DFT results

tetragonal WPdNi6 intermetallic [P4/mmm, no. 123] by HSEsol => calculated electronic band gap 0.0 eV
cubic TaMoNiAl intermetallic [F-43m, no. 216] by EAM (force field) => softest optical mode frequency at q = 0 (negative if unstable) 154.4 cm^-1
tetragonal Zr3C2 (zirconium carbide) [P4/mbm, no. 127], fixed Zr3B2 cell by r2SCAN => DOS within ~0.2 eV of EF 0.692 states/eV per atom
hexagonal ScPdNiGa intermetallic [P63mc, no. 186] by r2SCAN => DOS within ~0.2 eV of EF 0.653 states/eV per atom
Ti3Ru2In3 [P-62m] by SevenNet-0 (machine-learned potential) (remark: without LO-TO splitting) => highest phonon wavenumber at q = 0 (without LO–TO splitting) 216 cm^-1
In3Y4BN8 [P3m1], at 5 GPa by LAK => calculated electronic band gap 0.6 eV
trigonal WSi4C5 [P3m1, no. 156] by PET-MAD-S 1.6 (machine-learned potential) => formation energy per atom -0.1 eV atom⁻¹
Ni5In2Pb [I4/mmm] by PET-OMat-S (machine-learned potential) => bulk modulus B 126 GPa